First-principles data

[PBEsol] Ru4TaTi3 (1 1 0) surface (P4/mmm, No. 123), 8.7-Å-thick slab: calculated band-gap energy = 0.0 eV
[r2SCAN] Pd12Al3Cd (Im-3m): formation enthalpy = -0.5 eV atom⁻¹
[r²SCAN+rVV10] Co2Pt3Ni (P-3m1), (0001) surface, 6.4 Å film: maximum local spin moment = 2.145 Bohr magnetons
[LDA] GeKNO (1 0 0) surface (Pca2_1, No. 29), 8.6-Å-thick slab (remark: doubtful: it includes the strain energy of another functional's geometry): surface energy γ = 1.0 J m⁻²
[M06-2X] LaBi2O4I (P4/mmm): calculated largest spacing between adjacent energy levels near the Fermi level = 4.644 eV, calculated energy separation between the highest filled and lowest empty states = 4.644 eV
[PET-OMat-S (machine-learned potential)] ordered GaP0.75As0.25 (Pm, No. 6), substitutional silicon impurity at the phosphorus site (site 5 of 6), 1 out of 12: energy of substitution = 1.4 eV
[HSE06] Ba2Pb6S3Se5 (I4/mmm, No. 139): ρ = 6.918 g/cm³, average nearest-neighbour interatomic distance = 3.022 Å, a-axis lattice constant = 6.223 Å, lattice constant c = 24.90 Å, average bond length from S to its 6 closest atoms = 3.094 Å, average bond length from Se to its 6 closest atoms = 3.123 Å
[OFR2] AlRu2Sc3 (P4/mmm, No. 123): density of electronic states g(E) within roughly 0.4 eV on either side of the Fermi level = 0.504 states/eV per atom
[PBEsol] Ba2CuZn (R3m, No. 160): volume = 35 A^3/atom
[LDA] SrRh2Zn, (11-20) film, about 11 Å thick (on the ordered crystal's own axes): density of electronic states g(E) within roughly 0.2 eV on either side of the Fermi level = 0.988 states/eV per atom
[HSE06] Ge3La2SnZn4 (P-4m2, No. 115), neutral lanthanum vacancy, 30-atom host supercell: density of electronic states g(E) within roughly 0.4 eV on either side of the Fermi level = 0.189 states/eV per atom
[PBEsol] Bi7P6SbSe2 (Cm, No. 8): ρ = 7.942 g/cm³, average nearest-neighbour interatomic distance = 2.743 Å, a-axis lattice constant = 14.16 Å, lattice parameter b = 7.952 Å, lattice constant c = 8.645 Å, conventional-cell β = 124.1 degrees